First-principles data

Q: What does r²SCAN give for monoclinic potassium barium gold hydride KBaAu₂H₆ [C2/c]?
A: The product of resistivity and electron mean free path along the least favourable axis is 83.5 ×10⁻¹⁶ Ω m².

Q: What does r²SCAN give for HfRhIrSn [I-4m2]?
A: The product of resistivity and electron mean free path along the least favourable axis is 78.1 ×10⁻¹⁶ Ω m².

Q: What does r²SCAN give for monoclinic Ca₃Ni₄In₇ intermetallic [C2/m]?
A: The product of resistivity and electron mean free path along the least favourable axis is 28.3 ×10⁻¹⁶ Ω m².

Task: estimate the r²SCAN result for rhombohedral Y₃MgRh₄ intermetallic [R3̄m].
Answer: product of resistivity and electron mean free path along the least favourable axis 16.1 ×10⁻¹⁶ Ω m²

Task: estimate the r²SCAN result for orthorhombic V₃NiIr₂ intermetallic [Cmmm].
Answer: product of resistivity and electron mean free path along the least favourable axis 12.8 ×10⁻¹⁶ Ω m²

Q: What does r²SCAN give for monoclinic Mg₅Zn₁₂Al₂ intermetallic [C2/m]?
A: The product of resistivity and electron mean free path along the least favourable axis is 15.3 ×10⁻¹⁶ Ω m².

Q: What does r²SCAN give for orthorhombic tantalum cobalt boride TaCoB₂ [Pnma]?
A: The product of resistivity and electron mean free path along the least favourable axis is 35.2 ×10⁻¹⁶ Ω m².

Q: What does r²SCAN give for orthorhombic strontium platinum germanide Sr₂Pt₈Ge [Amm2]?
A: The product of resistivity and electron mean free path along the least favourable axis is 23.9 ×10⁻¹⁶ Ω m².